{"compound": "clean Co(0001) surface", "system": "surface Co atom (bonded to H and 9 Co, and to Si of the adsorbate; 0.1 Å above the adsorbate-free surface's top heavy atom; one of 3 alike) beside reacted SiH3Cl (split into ClH2Si (on Co) and H (on Co)), adsorbate coverage of 1.19 per nm²", "method": "RPBE ΔSCF on r²SCAN+rVV10 geometries", "remark": "its lab check passed, but had no case like this; its calibration, in a metal, may not carry over; other products may be lower; about the mean of a spin-split line", "Co 2p3/2 core-level binding energy relative to EF (calibrated against one experimental peak) [eV]": 778.32}